Computed values

Within vdW-DF3-opt2, WMoTa2Si2C6 (Cm, no. 8) (biaxial ε∥ = +2.4%, (001) plane) is found to have a density of states within about 0.4 eV of the Fermi energy of 0.436 states/eV per atom. Within r2SCAN+D3(BJ), BaV5O8 (P4/m) is found to have a density of states within about 0.4 eV of the Fermi energy of 0.279 states/eV per atom. MoCoPt6 (P4/mmm) was studied in HSE (remark: not the ground state), where its density of states within about 0.4 eV of the Fermi energy equals 0.566 states/eV per atom and its maximum site-projected spin moment equals 2.222 μB. Hf7AlC2N2 (Pmm2) was studied in GGA-PBEsol, where its density of states within about 0.4 eV of the Fermi energy equals 0.482 states/eV per atom.